At the transition-state theory on rev-vdW-DF2//r2SCAN+rVV10 level, the reaction MoCl5 → MoCl4* + Cl* at a full inhibitor layer of 1,2,4-triazole (bound by triazole → C2H3N3*; 2.7 per nm²) on clean W(110) surface (supercell area 1.48 nm², p$_{gas}$ = 10 Pa) (remark: not checked against measurements; an unconfirmed saddle; the inhibitors move aside, over an unknown barrier; with estimated vibrations) shows a log10(r$_{net}$ / s⁻¹) per site at 250 °C, competing reactions neglected of 4.1, a log10(r$_{net}$ / s⁻¹) per site at 400 °C, competing reactions neglected of 4.1 and a log10(r$_{net}$ / s⁻¹) per site at 550 °C, competing reactions neglected of 4.0.